crystal  space group  case  functional  remark  result
WTi2IrO8  Cmm2  -1.5% uniaxial strain along [001]  DFT-PBEsol  -  V/N 10.6 Å³/atom
Co₂NbMg  Fm-3m, No. 225  -  PET-OMat-S (machine-learned potential)  -  VRH shear modulus G 71.85 GPa; modulus of elasticity (Hill average) 186.1 GPa; elastic tensor component C11 225.9 GPa; elastic tensor component C12 114.5 GPa; elastic tensor component C44 85.17 GPa; Poisson's ratio (Hill) 0.295
Mn₆WMo₂Si₃  C2/m, No. 12  -  HISS  -  V/N 11.6 Å³/atom
gamma-TeO₂  P2₁2₁2₁, No. 19  applied [010]–[100] shear of +4.5%  DFT-PBEsol  doubtful: two programs disagree under PBEsol  direction-averaged hole mass m_h (harmonic mean) 2.856 mₑ
HfB₁₂  Fm-3m, No. 225  -  PET-OMAD-S (machine-learned potential)  -  formation energy -0.19 eV/atom
CdKRbO₂  I4mm, No. 107  -  PBEsol+D3(BJ)  without LO-TO splitting  maximum zone-center phonon frequency (no LO-TO splitting) 636 cm⁻¹
Hg3Zn3Se5Te  P3m1  -  DFT-PBEsol  -  calculated band-gap energy 0.00 eV
Ir₂Ti₂SiGe  P2₁/m, No. 11  pressurized to 8 GPa  DFT-HSE06  -  calculated band-gap energy 0.00 eV
Rh₂MnY  P4/mmm, No. 123  -  PET-OMat-S (machine-learned potential)  -  formation energy -0.48 eV/atom
Rb₂Sb₂TeSe₃  P1, No. 1  -  WC  -  calculated band-gap energy 1.33 eV
Zr₄S₆SeTe  P3m1, No. 156  -  r²SCAN+rVV10  -  V/N 24.2 Å³/atom
Sr2Fe2O5  Pbcm  -0.8% uniaxial strain along [010]  DFT-PBEsol  -  magnetization M 0.88 μ_B/atom
TiPt₄SSe₉  P3m1, No. 156  lattice parameters set to Hf₄TiSSe₉ values  DFT-HSE06  -  calculated lowest direct band-gap energy E_dir 0.621 eV
ordered Sn₀.₂₅Si₀.₇₅  P-4m2, No. 115  -  GW (G0W0 from PBE)  -  calculated lowest direct band-gap energy E_dir 0.913 eV
AlTi₃  P6₃/mmc, No. 194  +2.4% biaxial strain in (10-10), no Poisson relaxation  DFT-PBEsol  -  E(ε) − E(0) 15.86 meV/atom; ⟨σ_∥⟩ (tension positive) 6.256 GPa
AlTi₃C₂ MAX phase  -  applied [1-100]–[0001] shear of +1.5%  DFT-PBEsol  -  DOS near E_F (about ±0.4 eV) 0.323 states/eV per atom; E(ε) − E(0) 1.092 meV/atom; shear component of the stress tensor 1.892 GPa
ZrTiSe3Te  Cm  at 1.5 GPa  PBEsol+DMFT  -  highest long-lived on-site d-electron moment in the paramagnetic (PM) phase 0.048 Bohr magnetons; highest instantaneous on-site magnetic moment of the d electrons 1.493 Bohr magnetons; m*/m_band 1.079
CdV2Se4  C2/m  -  PET-OMat-S (machine-learned potential)  -  bulk elastic modulus 51 GPa
SnCoAg₂S₄  I-4, No. 82  (001) biaxial strain, ε = -0.5%  DFT-PBEsol  -  magnetization M 0.00 μ_B/atom
Pb₃ZnIr₄Ca₂  P-4m2, No. 115  -  optB88-vdW  -  DOS near E_F (about ±0.2 eV) 0.524 states/eV per atom
GaZnAsS  R3m, No. 160  -  DFT-HSE06  -  V/N 21.6 Å³/atom
Ni₅Co₂Fe₅  C2/m, No. 12  -  MACE-MPA-0 (machine-learned potential)  -  formation energy -0.02 eV/atom
AlB4P3As2  R3m  -  PET-MAD-S 1.6 (machine-learned potential)  -  V/N 14.0 Å³/atom
GaIn₃As₃Sb  Amm2, No. 38  -  DFT-HSE06  -  V/N 28.6 Å³/atom